Formula & Space group & Functional & Result \\
\hline
NbNi2Ir & Cmcm & r²SCAN & interband ε2 at 3 eV 28; interband ε2 at 5 eV 11 \\
SrPd3P2 & C2/m, monoclinic & r²SCAN & interband ε2 at 0.5 eV 73; interband ε2 at 0.75 eV 45; interband ε2 at 1 eV 38; interband ε2 at 1.25 eV 27; interband ε2 at 1.5 eV 18; interband ε2 at 2 eV 8.7 \\
Fe2CoB2 & Immm & r²SCAN & interband ε2 at 0.5 eV 45; interband ε2 at 0.75 eV 44; interband ε2 at 1 eV 34; interband ε2 at 1.25 eV 26; interband ε2 at 1.5 eV 25; interband ε2 at 2 eV 20 \\
SrZrPt2Ga2 & P-3m1 & r²SCAN & interband ε2 at 0.5 eV 58; interband ε2 at 0.75 eV 27; interband ε2 at 1 eV 12; interband ε2 at 1.25 eV 10; interband ε2 at 1.5 eV 11; interband ε2 at 2 eV 8.8 \\
Ca3Au2Bi2 & Cmmm, orthorhombic & r2SCAN+rVV10 & interband ε2 at 0.5 eV 29; interband ε2 at 0.75 eV 11; interband ε2 at 1 eV 7.6; interband ε2 at 1.25 eV 7.7; interband ε2 at 1.5 eV 10; interband ε2 at 2 eV 12 \\
Mg3Pd3Al & R-3m, rhombohedral & r²SCAN & interband ε2 at 0.5 eV 72; interband ε2 at 0.75 eV 63; interband ε2 at 1 eV 48; interband ε2 at 1.25 eV 25; interband ε2 at 1.5 eV 15; interband ε2 at 2 eV 6.2 \\
ZrAl2Ge2 & Cmcm, orthorhombic & r²SCAN & interband ε2 at 3 eV 29; interband ε2 at 5 eV 8.2 \\
Sr2RhC2 & P-3m1 & r²SCAN & interband ε2 at 0.5 eV 7.4; interband ε2 at 0.75 eV 11; interband ε2 at 1 eV 12; interband ε2 at 1.25 eV 4.8; interband ε2 at 1.5 eV 5.9; interband ε2 at 2 eV 7.2 \\